Calculated properties

In2AsP [Pmc21] | GFN1-xTB (tight binding) | energy relative to the ordered Cm structure: -2.401 meV per atom
AlGa$_3$In$_2$Se$_6$ [P$\bar{1}$], P$\bar{1}$ ordered phase, 20% dissimilar pairs | LDA (remark: doubtful: it includes the strain energy of another functional's geometry) | energy relative to the ordered Cm structure: 7.239 meV per atom
HgMgSe$_2$ [Cc] | HSEsol (remark: doubtful: it includes the strain energy of another functional's geometry) | energy relative to the ordered Cm structure: 0.217 meV per atom
Ba$_2$S$_5$SnSr$_2$ [P1], P1 ordered phase, 44% dissimilar pairs | LDA (remark: doubtful: it includes the strain energy of another functional's geometry) | energy relative to the ordered Cm structure: -8.194 meV per atom